Calculated properties

## zavaritskite (bismuth oxyfluoride)
r2SCAN+D4 results
energy of formation: -1.99 eV per atom

## BaCN2 [R-3m]
PBEsol results
energy of formation: -0.83 eV per atom
experiment: BaCN2 (phase not stated): formation enthalpy -266.9 kJ/mol